According to GGA-PBEsol, the (100) surface of tetragonal YZn2Ga2 in I4/mmm (d_slab = 10.1 Å) (remark: doubtful: the cells may differ in a second way, such as a distortion that only some of them made, so their differences needn't come from the stated change) has a surface energy of 1.22 J m-2.
According to DFT-LDA, a two-dimensional structure of monoclinic HfZrS2Te2 in Cm (layer count 1) (remark: doubtful: it includes the strain energy of another functional's geometry) has a formation energy per atom of -1.20 eV per atom.
At the OFR2 level, zirconium on the niobium site in tetragonal NbIr2Rh in P4/mmm (1-in-8 replacement) (remark: doubtful: it includes the strain energy of another functional's geometry) shows a ΔE_sub of -0.72 eV.
According to PET-OMAD-S (machine-learned potential), tetragonal Pd4Si in P4/nbm has a formation energy per atom of -0.49 eV per atom.